Simulation summary

## C1 Y1 (#12)
r²SCAN+rVV10 results
density: 5.03 g/cm³
energy above competing phases: 31 meV/atom
cohesive energy: 6.47 eV/atom
states at Fermi level: 0.29 per eV per atom

## Li6 N3 Ni2 Rb1 (#166)
r2SCAN results
density: 3.32 g/cm³
cohesive energy: 3.16 eV/atom

## W2Mo2Mn (P4/nmm)
r2SCAN results
density: 13.08 g/cm³
energy above competing phases: 19 meV/atom
cohesive energy: 6.07 eV/atom
states at Fermi level: 0.48 per eV per atom

## Bi2 Mg9 Te6 (#5)
r²SCAN+rVV10 results
density: 4.09 g/cm³
cohesive energy: 2.90 eV/atom

## Ca1 Ni1 Sc2 (#26)
r2SCAN results
density: 3.13 g/cm³
energy above competing phases: 38 meV/atom
cohesive energy: 3.91 eV/atom
states at Fermi level: 0.91 per eV per atom

## Ga4 Nb1 (#229)
r2SCAN results
density: 5.65 g/cm³
energy above competing phases: 278 meV/atom
cohesive energy: 3.56 eV/atom
states at Fermi level: 0.55 per eV per atom

## In4 Sn1 Te3 (#140)
r²SCAN+rVV10 results
density: 6.68 g/cm³
energy above competing phases: 112 meV/atom
cohesive energy: 2.91 eV/atom
states at Fermi level: 0.07 per eV per atom

## Cs3YBi2Se6 (C2/m)
r²SCAN+rVV10 results
density: 5.78 g/cm³
energy above competing phases: -1 meV/atom
cohesive energy: 3.63 eV/atom